Computed values

compound, case, theory, remark, quadrupole coupling C_Q of ¹⁷O [MHz]
low-density a-InGaZnO4 (ρ = 5.53 g/cm³), "O atom (bonded to 1 Ga and 2 Zn; to 1 Ga and 3 Zn without the defect; 2.79 Å from the defect) at an O vacancy holding one H (charge -1; as H on metal; the missing O was bonded to 1 Ga and 3 Zn; nearest metals Zn at 2.0 Å, Ga at 2.2 Å, Zn at 2.5 Å, Zn at 2.5 Å and Zn at 2.7 Å)", LAK on r2SCAN geometries, "such values missed their lab check; a learned potential made the glass; it may ionize in a larger cell; metals trap two of the electrons, and in HSE06 such forms are almost never as stable as charge +1", 3.60